monoclinic hafnium oxide, complex formed by an oxygen monovacancy and scandium on the hafnium site, on the O site with 4 Hf neighbours at a mean 2.20 Å, net spin 1 μB at charge 0 and 0 μB at charge -1, in a metastable form at charge 0 by HISS + one-dimensional multiphonon theory with HSE06 coupling (remark: such values missed their lab check badly, and real capture can be far faster) -> direct multiphonon capture cross-section at 300 K (electron capture at charge 0) 5.4e-17 cm²
aqueous cleavage of the Si-C bond of Si(OH)2-CH2 in the ring Si(OH)2CH2(SiH2CH2) (a cluster model of SiC or SiCO) by OH⁻, 3 further explicit waters, etchant at 1 mol/L, associative path by ωB97M-V/SMD//B3LYP-D4 (remark: this method missed its lab check) -> electronic energy of the reactant complex relative to the separated reactants -80.5 kJ/mol, electronic energy of the first transition state relative to the separated reactants (Si-O forms) -30.2 kJ/mol, electronic energy of the intermediate relative to the separated reactants (adduct) -56.5 kJ/mol, electronic energy of the second transition state relative to the separated reactants (Si-C breaks and H transfer) -35.2 kJ/mol, electronic energy of the product complex relative to the separated reactants -239.2 kJ/mol
HZO in Pc, #7, complex formed by hydrogen in an interstitial position and aluminum on the hafnium site, polar orthorhombic phase, Hf and Zr in alternate (001) planes, charge -1, spin 1/2, about C1 symmetry, nucleus: Zr with 7 O at 2.07 to 2.25 Å, 3.54 Å from the atom with the most spin by HSE06 (remark: hardly checked against measurements for such a metal; this charge is never the stable one; the orbital term is left out, and may be large; the isotropic part lacks core polarization) -> axial ⁹¹Zr hyperfine coupling b (A∥ = a + 2b) 1.23 MHz
one O$_2$ molecule on free-standing monolayer h-BN with a 13-atom hole (the three rings about one B) whose 9 rim atoms each carry one H by RPBE-D3(0) on r²SCAN+rVV10 geometries (remark: r2SCAN+rVV10 missed its lab check on the few such cases measured) -> adsorption energy (in its physisorption well, negative if bound) -0.115 eV
amorphous indium gallium oxide with an atomic In:Ga ratio of 1:5, Ga atom (bonded to 5 O; to 4 O without the defect; 2.48 Å from the defect) at interstitial H (charge -1; as a hydroxyl; nearest metals Ga at 2.5 Å, Ga at 2.6 Å, Ga at 2.8 Å, Ga at 3.0 Å and Ga at 3.2 Å) by r2SCAN (remark: not checked against measurements; a learned potential made the glass; metals trap two of the electrons, and in HSE06 such forms are almost never as stable as charge +1; includes a lasting rearrangement of the glass; without the cell's charged background, about 0.2 eV higher per unit of positive charge; with the core hole its sign may differ) -> initial-state Ga 1s binding-energy shift (relative to its element's mean in the defect-free film) 0.29 eV, initial-state Ga 1s binding-energy shift (relative to the same atom without the defect) -0.14 eV
amorphous mixed oxide of indium, gallium and zinc in the atomic proportions 1:4:1, O atom (bonded to 2 In and 2 Ga at 1.87 to 2.50 Å), defect-free, quenched sample 8 by r²SCAN with semicore states (remark: such values missed their lab check; a learned potential made the glass) -> quadrupole coupling C_Q of ¹⁷O 4.00 MHz
diamond cubic Si in Fd-3m, Au on Si's site next to Ga on Si's site, charge 0, spin 1, about C3v symmetry, nucleus: Au with 3 Si at 2.42 Å and 1 Ga at 2.66 Å, part of the defect and with the most spin by HSE06 (remark: transition-metal guests' couplings missed their lab check; the ground state is unsure; the orbital term is left out, and may be large) -> principal ¹⁹⁷Au hyperfine value (smallest in size) -39.4 MHz, principal ¹⁹⁷Au hyperfine value (middle in size) -39.4 MHz, principal ¹⁹⁷Au hyperfine value (largest in size) -71.0 MHz, core-polarization part of the isotropic ¹⁹⁷Au hyperfine coupling -3.75 MHz
HfO2/SiO2 on Si(001), Hf atom (bonded to 5 O at 1.98 to 2.29 Å; 2.1 Å from the defect's centre; 1.2 Å into the amorphous HfO2 from the SiO2/HfO2 interface nearest the channel's upper face) at an O vacancy (charge 0; 2.7 Å into the amorphous HfO2 from the SiO2/HfO2 interface nearest the channel's upper face) in a stack by HSE06 ΔSCF (remark: atoms' shifts narrowly missed their lab check; one small model of the interface; without the defect, a final state kept from drawing electrons into an empty level; a final state kept from drawing electrons into an empty level; the frozen core made Hf's shifts 21% too large in test molecules) -> core-level Hf 4f binding-energy shift (relative to the same atom without the defect) -0.70 eV
In_As point defect near the HfO$_2$/In-terminated InAs(001) heterointerface, 8.2 Å into the InAs from interface 1, the upper cation-terminated (001) face of InAs against HfO2, at a site bonded to 4 In, Fermi level at the VBM of InAs, against tetragonal In and grey As by HSE06 (remark: one site in one model; includes a wider rearrangement of the stack; a hybrid's energy for a metal is a doubtful reference; not checked against measurements) -> formation energy (charge +3) 2.61 eV
reaction Ir(EtCp)(cod)* → Ir(EtCp)* + cod* on Ir(111) precovered with 1.2 (EtCp) per nm², 1.61 nm² cell, cod: 1,5-cyclooctadiene by harmonic transition-state theory on optB88-vdW//rev-vdW-DF2 (remark: the same calculation in rev-vdW-DF2 missed its lab check on clean surfaces' barriers; a lower path, on which other bonds change too, may exist; DFT didn't follow the whole path; may be too fast, as any rise to the separated fragments isn't counted) -> log10 of the forward rate constant in s⁻¹ (200 °C) -9.2, log10 of the forward rate constant in s⁻¹ (300 °C) -5.3, log10 of the forward rate constant in s⁻¹ (400 °C) -2.6, log10 of the reaction probability per collision from the gas (300 °C, if the layer doesn't block it) -9.1
three-coordinate B bonded to three Si atoms in place of a dangling-bond C near the boundary between SiO$_2$ and the ±(0001) faces of 4H-SiC, 1.0 Å into the 4H-SiC from interface 2, the C face, (000-1), of 4H-SiC against SiO2 by HSE06 (remark: one site in one model; this method missed its lab check) -> isotropic B-11 hyperfine coupling of the atom with the most spin (charge state -1) 156.5 MHz
oxygen-vacancy–hydrogen complex near the interface of Al$_2$O$_3$-capped GaN(0001), 1.1 Å into the amorphous Al2O3 from interface 2, the N face, (000-1), of GaN against Al2O3 by HSE06 (remark: one site in one model; the defect moves or rebonds away from this site; a lower structure may be missing; the passivant doesn't stay bonded at the defect; its depth differs with its charge; not checked against measurements) -> passivation reaction energy (negative if exothermic) exchanging atoms with H2 molecules (Fermi level at mid-gap of GaN) 0.59 eV
IGZO in P2/m, #10, complex formed by a zinc monovacancy and nitrogen on the oxygen site, with its cations ordered, on the O site with 3 In + 1 Zn neighbours at a mean 2.12 Å, and after taking an electron on the O site with 2 Ga + 2 Zn neighbours at a mean 1.99 Å, net spin 0 μB at charge +3 and 1 μB at charge +2 by r2SCAN (remark: it has rearranged away from the named sites; the same atoms are lower as another defect; from an extrapolated curve; such barriers missed their lab check, and real ones can be far lower) -> classical capture barrier from the configuration-coordinate curves (electron capture at charge +3) 0.01 eV, Marcus capture barrier (electron capture at charge +3) 0.00 eV, Marcus capture barrier (hole capture at charge +2) 0.07 eV
β-Si3N4 in P63/m, Ir on Si's site, charge -1, spin 1, about Cs symmetry, nucleus: Si with 4 N at 1.67 to 1.79 Å, 2.8 Å from the atom with the most spin by r²SCAN on HSE06 geometries (remark: the ground state is unsure; the isotropic part lacks core polarization) -> isotropic ²⁹Si hyperfine coupling a 4.56 MHz, axial ²⁹Si hyperfine coupling b (A∥ = a + 2b) -0.82 MHz
diamond(100)-(2×1), with one H on each dimer atom, etch step H(g) → H (on its neighbour C), with the surface's C-C parted (the first reaction of H• near the C-C back bond of (*C)2(*CH)CH), 1.01 nm² cell by rev-vdW-DF2//r²SCAN+rVV10 (remark: not checked against measurements) -> adsorption energy before reaction (negative if bound) -0.10 eV, reaction energy (from the separated reactants to the product) 0.58 eV
gaseous Mo(PF3)4, name: tetrakis(trifluorophosphine)molybdenum by binary-encounter-Bethe (BEB) theory on G0W0 levels//ωB97X-D3(BJ) (remark: not checked against measurements) -> peak total electron-impact ionization cross section 29.5 Å², electron energy at the peak of the ionization cross section 102 eV